Calculated properties

With r2SCAN+SOC, we obtain for NbTi5C3N3 [P3m1] a formation energy from the elements of -1.44 eV per atom.
Calculations on Zn2LaMgGe2 [P-3m1] with TM (remark: doubtful: it includes the strain energy of another functional's geometry) yield a formation energy from the elements of -0.47 eV per atom.
Calculations on VAuS2 [R-3m] with DFT (r2SCAN) yield a formation energy from the elements of -0.75 eV per atom.
With optB88-vdW, we obtain for ZnSrAsI [R-3m] a formation energy from the elements of -1.22 eV per atom.
Calculations on GaNaSiO4 [I-4] with hybrid DFT (HSE06) (remark: doubtful: it includes the strain energy of another functional's geometry) yield a formation energy from the elements of -2.43 eV per atom.
Calculations on Co4P4SeS3 [R3] with r2SCAN+rVV10 yield a formation energy from the elements of -0.62 eV per atom.
Calculations on NiSrP [P-6m2] with RPA@r2SCAN yield a formation energy from the elements of -0.89 eV per atom.
With DFT (PBEsol), we obtain for CaLiP [P-6m2] a formation energy from the elements of -0.91 eV per atom.
With DFT (r2SCAN), we obtain for SnMg2SrSi [I4mm] a formation energy from the elements of -0.43 eV per atom.
Calculations on GdSbO4 [P2/c] with hybrid DFT (HSE06) yield a formation energy from the elements of -2.38 eV per atom.
Calculations on Al2Ag2SeS3 [C2] with DFT (PBEsol) yield a formation energy from the elements of -0.72 eV per atom.
With DFT (LDA), we obtain for GaCuHf2 [Fm-3m] a formation energy from the elements of -0.30 eV per atom.